Computed values

According to HISS, the (10-10) surface of Co5Pd (P-3m1) (8.8 Å film) has a computed VBM–CBM gap of 0.0 eV.

At the HSE06 hybrid DFT level, a thin (110)-oriented layer of NbRhAl2 (~8 Å thick, indexed on the ordered crystal's axes, outermost Al replaced by Co) shows a computed VBM–CBM gap of 0.0 eV.

At the r2SCAN+SOC level, YSc2PtGa3Ge2 (Amm2) shows a computed VBM–CBM gap of 0.0 eV.

According to r2SCAN meta-GGA, the (001) face of tetragonal Co2PdNi2 (I4/mmm, No. 139) (d_slab = 8.8 Å) has a computed VBM–CBM gap of 0.0 eV.